Calculated properties

Task: estimate the GGA-PBEsol result for Ag2CuAl3 in Pm.
Answer: volume 15.3 Å³ per atom